Simulation summary

According to r2SCAN meta-GGA, Br substituting for C in V2GaC (P63/mmc) (1 in 8) has a density of states within about 0.4 eV of the Fermi level of 0.631 states/eV per atom.
According to DD-r2SCANH, a Mg dopant on a Na site in trigonal CsNaPH (P3m1, No. 156) (site fraction 1/9) (remark: doubtful: the result may have an error that comes from the set-up or the analysis) has a largest spin moment on one atom of 0.051 μB.
At the vdW-DF-C09 level, an As dopant on a Te site (site 1 of 3) in rhombohedral MgTe (R3m, No. 160) (site fraction 1/21) shows a net spin moment of the cell of 1 μB and a largest spin moment on one atom of 0.511 μB.
According to DFT-LDA, trigonal Zn6S3Se2Te (P3m1, No. 156) has a calculated gap between filled and empty levels of 0.075 eV.
According to r2SCAN meta-GGA, a neutral H vacancy (site 2 of 2) in HfSeH2 (R3m) (32-atom cell) has a mean outward shift of the defect site's first shell of neighbours of -0.031 Å and a largest shift of a host atom of 0.136 Å.
According to DFT (PBEsol), the (11-20) hexagonal RaO surface (P6_3/mmc, No. 194) (7.8 Å slab) has an electron affinity of 1.0 eV.
At the HSE06 hybrid DFT level, monoclinic RbKMoCl4Br2 (C2, No. 5) shows a largest spin moment on one atom of 1.516 μB.
At the DFT (PBEsol) level, a slab model of the (11-20) surface of KYbS2 (thickness ≈ 8 Å) (remark: 4f levels left out) shows an electron affinity of 2.3 eV.
According to HSE06 hybrid DFT, a Ta dopant on a Rh site in tetragonal Ti2Rh (I4/mmm, No. 139) (site fraction 1/9) has a substitution energy of 3.6 eV.
At the PET-OMAD-S (machine-learned potential) level, neutral He at an interstitial site in trigonal Pd2SnSe3 (P-3, No. 147) (supercell size: 36 atoms, reference: pure elements) shows a formation energy of 0.9 eV.
At the PET-OMat-S (machine-learned potential) level, ZnCdSi2As4 (C2) shows a volume of 24 Å³/atom.
At the DFT (PBEsol) level, the (0001) surface of VMo6 (R-3m) (12.6 Å film) shows a work function of 4.1 eV.
According to HLE17, a Mo dopant on a Sr site (12-fold site) in n = 2 Ruddlesden–Popper Sr3Ti2O7 (16.7% Mo doping) has a net spin moment of the cell of 2 μB and a largest spin moment on one atom of 2.317 μB.
According to r2SCAN+D3(BJ), trigonal NbSnS3Se (P3m1, No. 156) has a lattice constant a of 3.558 Å and a lattice constant c of 23.95 Å.
At the HSE06 hybrid DFT level, the (0001) trigonal Na3Bi surface (P-3c1, No. 165) (14.4 Å slab) shows an electron affinity of 2.6 eV.
According to HSE06 hybrid DFT, the (010) surface of Ag2CdGeSe3Te (Cm) (4.2 Å film) has a calculated smallest direct gap of 2.565 eV.
According to PET-MAD-S 1.6 (machine-learned potential), cubic Cs2KIrF6 (Fm-3m, No. 225) has a formation energy of -2.6 eV/atom.
At the vdW-DF2 level, a Sc dopant on a Co site in B2 CoFe (Pm-3m, No. 221) (12.5% Sc doping) shows a density of states within about 0.4 eV of the Fermi level of 0.940 states/eV per atom, a spin polarisation near the Fermi level of -63.34 %, a net spin moment of the cell of 31.89 μB and a largest spin moment on one atom of 2.612 μB.
At the r2SCAN meta-GGA level, a neutral Nb monovacancy (site 1 of 2) in orthorhombic Ti3Nb2Ru6Al (Pmm2, No. 25) (supercell of 24 atoms) shows a mean outward shift of the defect site's first shell of neighbours of 0.002 Å and a largest shift of a host atom of 0.105 Å.
At the DFT (PBEsol) level, a P dopant on a N site in cubic WN2 (Fd-3m, No. 227) (site fraction 1/16) shows a substitution energy of 2.2 eV.
At the HSE06 hybrid DFT level, monoclinic HgB24P10As10Sb5 (C2, No. 5) shows a calculated widest gap near the Fermi level of 0.435 eV and a calculated gap between filled and empty levels of 0.000 eV.
According to r2SCAN meta-GGA, a Pt dopant on a Pd site in monoclinic PdCo3SiGe3 (Cm, No. 8) (site fraction 1/4) has a density of states within about 0.4 eV of the Fermi level of 0.517 states/eV per atom.
According to mBEEF, YScRhNi (F-43m) has a density of states within about 0.4 eV of the Fermi level of 0.598 states/eV per atom.
At the HISS level, the (11-20) rhombohedral SrMg2Pt surface (R3m, No. 160) (13.8 Å slab) shows a calculated band gap of 0.0 eV.
At the DFT (PBEsol) level, a Si dopant on an As site in monoclinic SrAsH (P2_1/m, No. 11) (site fraction 1/16) shows a substitution energy of 2.0 eV.
According to DFT (PBEsol), orthorhombic Ca2IrRhZn4 (Amm2, No. 38) has a calculated band gap of 0.0 eV.
According to DFT (PBEsol), monoclinic Sc5Sb2P2Se (C2/m, No. 12) has a density of states within about 0.4 eV of the Fermi level of 0.273 states/eV per atom and an energy of mixing from Sc5Sb4Se and Sc5P4Se in the I4/m structure of 47.33 meV/atom.
At the SevenNet-l3i5 (machine-learned potential) level, a neutral As monovacancy in monoclinic NaSeAsS (Cc, No. 9) (supercell size: 32 atoms, reference: pure elements) shows a formation energy of 1.2 eV.
According to HSE06 hybrid DFT, the (110) orthorhombic MoPt2 surface (Immm, No. 71) (9.0 Å slab) has a calculated band gap of 0.0 eV.
At the r2SCAN meta-GGA level, SrMgO2 (P3121) shows a volume of 15 Å³/atom.
According to r2SCAN meta-GGA, a neutral N interstitial in Rh3Pt (Pm-3m) (32-atom cell) has a density of states within about 0.4 eV of the Fermi level of 1.439 states/eV per atom.
In the lab, KTaO3 (Pm-3m) shows a band gap of 3.5 eV (n-type). According to DD-r2SCANH, cubic KTaO3 (Pm-3m, No. 221) has a calculated widest gap near the Fermi level of 4.015 eV and a calculated gap between filled and empty levels of 4.015 eV.